First-principles data

Formula & Case & Method & Remark & log10 of the per-collision reaction probability at 100 °C in the high-pressure limit & log10 of the per-collision reaction probability at 200 °C in the high-pressure limit & log10 of the per-collision reaction probability at 300 °C in the high-pressure limit & log10 of the per-collision reaction probability at 400 °C in the high-pressure limit \\
\hline
Pt(CH$_{2}$CHCH$_{2}$)$_{2}$ + HBr → PtH(CH$_{2}$CHCH$_{2}$)$_{2}$Br (gas phase, oxidative addition) & - & transition-state theory with Eckart tunneling on ωB97M-V//ωB97X-D3(BJ) & this method missed its lab check on rates; may be far slower at low pressure & -11.8 & -10.1 & -8.9 & -8.1 \\
gas-phase ligand exchange between PtHCl(CO)$_{2}$ and SiH$_{4}$ to form PtH$_{2}$(CO)$_{2}$ and SiH$_{3}$Cl & - & transition-state theory with Eckart tunneling on ωB97M-V//ωB97X-D3(BJ) & not checked against measurements & -13.6 & -11.6 & -10.3 & -9.4 \\
the gas-phase reaction Al(CH3CH(CH3)O)(CH3)2 + Si(OH)3(Si(OH)3) → Al(CH3CH(CH3)O)(Si(OH)3)(CH3) + Si(OH)3(CH3) & second reactant: a molecular model of an oxygen vacancy, which is an Si-Si bond; surface modeled: silica & transition-state theory with Eckart tunneling on ωB97M-V//ωB97X-D3(BJ) & not checked against measurements; the pair has a much lower bound form, so the molecule may stay on the site instead; another of the model's groups binds in the highest saddle, which may lie too low; a lower saddle may exist; overstated, as the saddle lies below the reactants & -10.4 & -10.3 & -10.1 & -10.0 \\
gas-phase reaction Rh(cod)Cp + PH$_{3}$ → Rh(PH$_{2}$)(cod) + CpH & cod: 1,5-cyclooctadiene & transition-state theory with Eckart tunneling on ωB97M-V//ωB97X-D3(BJ) & this method missed its lab check on rates & -23.0 & -19.1 & -16.6 & -14.8 \\
the gas-phase oxidative addition IrH(PF3)3 + SiH2Cl2 → IrH(SiH2Cl)Cl(PF3)3 & - & transition-state theory with Eckart tunneling on ωB97M-V//ωB97X-D3(BJ) & this method missed its lab check on rates; may be far slower at low pressure & -9.0 & -8.6 & -8.3 & -8.1 \\
gas-phase ligand exchange between HfI$_{4}$ and BCl$_{3}$ to form HfClI$_{3}$ and BCl$_{2}$I & - & transition-state theory with Eckart tunneling on ωB97M-V//ωB97X-D3(BJ) & not checked against measurements & -8.5 & -7.7 & -7.2 & -6.9 \\
gas-phase ligand-exchange reaction Ta(N(CH$_{3}$)$_{2}$)5 + SiH$_{2}$Cl$_{2}$ → TaH(N(CH$_{3}$)$_{2}$)4 + SiHCl$_{2}$N(CH$_{3}$)$_{2}$ & - & transition-state theory with Eckart tunneling on ωB97M-V//ωB97X-D3(BJ) & not checked against measurements; overstated, as the saddle lies below the reactants & -9.2 & -9.0 & -8.9 & -8.8 \\
gas-phase ligand exchange between GeCl(CH$_{3}$)$_{3}$ and Al(CH$_{3}$)$_{3}$ to form Ge(CH$_{3}$)$_{4}$ and Al(CH$_{3}$)$_{2}$Cl & - & transition-state theory with Eckart tunneling on ωB97M-V//ωB97X-D3(BJ) & not checked against measurements & -15.0 & -13.0 & -11.8 & -10.8 \\
the gas-phase silylation Sc(Me-amd)Cp2 + SiH4 → Sc(Me-amd)(SiH3)Cp + CpH & Me-amd: N,N'-dimethylacetamidinate & transition-state theory with Eckart tunneling on ωB97M-V//ωB97X-D3(BJ) & not checked against measurements & -31.6 & -25.9 & -22.2 & -19.5 \\
gas-phase ligand exchange WH2Cp2 + SiH3N(CH3)2 → WH(N(CH3)2)Cp2 + SiH4 & - & transition-state theory with Eckart tunneling on ωB97M-V//ωB97X-D3(BJ) & not checked against measurements; part of the path wasn't followed, so the barrier may be higher & -40.8 & -33.6 & -28.9 & -25.6 \\
VOCl$_{3}$(g) + HN(CH$_{3}$)$_{2}$(g) → VO(N(CH$_{3}$)$_{2}$)Cl$_{2}$(g) + HCl(g) & - & transition-state theory with Eckart tunneling on ωB97M-V//ωB97X-D3(BJ) & this method missed its lab check on rates & -10.2 & -9.1 & -8.4 & -7.9 \\
the gas-phase protolysis SiH(CH3)2(NH2) + NH3 → SiH(CH3)(NH2)2 + CH4 & - & transition-state theory with Eckart tunneling on ωB97M-V//ωB97X-D3(BJ) & this method missed its lab check on rates & -30.1 & -24.9 & -21.4 & -18.9 \\
gas-phase activation of HF by Rh(Me-amd)(CO)$_{2}$ to give the oxidative addition product RhH(Me-amd)F(CO)$_{2}$ & Me-amd: N,N'-dimethylacetamidinate & transition-state theory with Eckart tunneling on ωB97M-V//ωB97X-D3(BJ) & this method missed its lab check on rates; may be far slower at low pressure & -26.7 & -21.9 & -18.8 & -16.6 \\